| crystal | symmetry | system | functional | net magnetization [μB per atom] |
|---|---|---|---|---|
| VPd5 | Cmmm | (100) in-plane biaxial strain of -2.4%, no out-of-plane cell relaxation | SOGGA | 0.00 |